1. trigonal Co-Ir-Zn compound Co12Ir23Zn13 [No. 156]: r2SCAN meta-GGA formation energy per atom -0.1 eV/atom
2. monoclinic InGaS2 (indium gallium sulfide) [No. 15]: r2SCAN+rVV10 volume 25 Å³ per atom
3. orthorhombic Ta3SiB4 [No. 47]: a learned potential energy difference E(lowest other structure found) − E(crystal) with both relaxed by an ML potential instead of DFT -95 meV per atom
4. orthorhombic VO2F (vanadium dioxyfluoride) [No. 63]: r2SCAN+rVV10 formation energy per atom -2.6 eV/atom